Calculated properties

We ran PBEsol + Boltzmann transport on orthorhombic Co2MoB4 (space group Immm) (remark: the same calculation in r2SCAN missed its lab check) and found that its electron-phonon resistivity at 373 K along [100] is 13.7 μΩ·cm, its electrical resistivity due to phonon scattering at 373 K, current along b is 11.9 μΩ·cm, its c-axis phonon-limited resistivity at 373 K is 19.1 μΩ·cm and its ρ_ph,avg at 373 K (average over directions) is 14.3 μΩ·cm.